Computed values

InGaAl2O6 [R3]
functional: DFT-PBE
calculated band gap: 2.87 eV

Sb2Te2ClI [P3m1]
functional: DFT-HSE06
calculated band gap: 0.96 eV